Simulation summary

## Sr7CaTi8O24 [Pm-3m], +1% biaxial strain in the (111) plane, other dimensions held
DFT (PBE) results
average nearest-neighbor distance: 2.133 Å
shortest Sr–neighbor distance in the first coordination shell: 2.783 Å
first-shell Sr bond distance (max.): 2.827 Å

## rock-salt YbS [Fm-3m]
DFT (PBE) results
remark: doubtful
average nearest-neighbor distance: 2.826 Å
cell parameter a: 5.651 Å
mean distance d_avg of the 6 nearest atoms from the S site: 2.826 Å
experiment: a = 5.696 Å (cubic)

## trigonal SnSSe [P3m1], at the lattice parameters of GeSSe
PBE+D3(BJ) results
average nearest-neighbor distance: 2.569 Å
mean distance d_avg of the 6 nearest atoms from the Sn site: 2.585 Å

## TaReS4, two-dimensional crystal
DFT (PBEsol) results
average nearest-neighbor distance: 2.390 Å
out-of-plane distance between the outermost atoms: 3.182 Å
cell parameter a: 3.168 Å
b: 5.485 Å
mean distance d_avg of the 6 nearest atoms from the Ta site: 2.435 Å

## tetragonal NbAs [I41md], under uniaxial strain of +3% in the [100] direction, other dimensions fixed
DFT (PBEsol) results
average nearest-neighbor distance: 2.626 Å
shortest Nb–neighbor distance in the first coordination shell: 2.617 Å
first-shell Nb bond distance (max.): 2.642 Å

## InScO3 [R3m], on the lattice of InAlO3
DFT (PBEsol) results
average nearest-neighbor distance: 1.973 Å
mean distance d_avg of the 5 nearest atoms from the Sc site: 1.926 Å

## MgAl2 [Cmcm], on the lattice of InAl2
r2SCAN meta-GGA results
average nearest-neighbor distance: 2.863 Å
mean distance d_avg of the 12 nearest atoms from the Mg site: 3.128 Å

## tetragonal MgSnO2 [P4mm], at the lattice parameters of CdSnO2
PBE+D3(BJ) results
average nearest-neighbor distance: 2.086 Å
mean distance d_avg of the 4 nearest atoms from the Mg site: 2.030 Å

## HfZrSiGeTe8, sheet, +2% uniaxial strain along a shortest lattice vector, other dimensions held
DFT (PBE) results
average nearest-neighbor distance: 2.733 Å
out-of-plane distance between the outermost atoms: 7.359 Å
shortest Te–neighbor distance in the first coordination shell: 2.641 Å
first-shell Te bond distance (max.): 3.019 Å

## tetragonal RuCu3 [P4/mmm], +1.5% shear deformation between [110] and [001]
DFT (PBEsol) results
average nearest-neighbor distance: 2.516 Å
shortest Cu–neighbor distance in the first coordination shell: 2.511 Å
first-shell Cu bond distance (max.): 2.658 Å

## orthorhombic MgAl3 [Cmmm], under biaxial strain of +3% in the (001) plane, other dimensions fixed
DFT (PBEsol) results
average nearest-neighbor distance: 2.953 Å
shortest Mg–neighbor distance in the first coordination shell: 2.953 Å
first-shell Mg bond distance (max.): 2.995 Å

## trigonal W2MoCrN4 [P-3m1], under uniaxial strain of +1.5% in the [11-20] direction, other dimensions fixed
DFT (PBEsol) results
remark: doubtful
average nearest-neighbor distance: 2.121 Å
shortest Cr–neighbor distance in the first coordination shell: 2.087 Å
first-shell Cr bond distance (max.): 2.095 Å

## CuCo2Se4 [Fd-3m], on the lattice of CuCo2S4
DFT (PBE) results
average nearest-neighbor distance: 2.239 Å
mean distance d_avg of the 4 nearest atoms from the Se site: 2.262 Å

## tetragonal ordered Cd0.5Hg0.5Se [P-4m2], under biaxial strain of +1% in the (001) plane, other dimensions fixed
DFT (PBE) results
average nearest-neighbor distance: 2.711 Å
shortest Se–neighbor distance in the first coordination shell: 2.704 Å
first-shell Se bond distance (max.): 2.729 Å

## Pb3HgTe4 [R3m], on the lattice of Cd3HgTe4
DFT (PBE) results
average nearest-neighbor distance: 2.999 Å
mean distance d_avg of the 4 nearest atoms from the Pb site: 3.037 Å

## Sb2Se2Te [R-3m], +2% biaxial strain in the (0001) plane, other dimensions held
PBE+D3(BJ) results
average nearest-neighbor distance: 2.904 Å
shortest Te–neighbor distance in the first coordination shell: 3.160 Å
first-shell Te bond distance (max.): 3.160 Å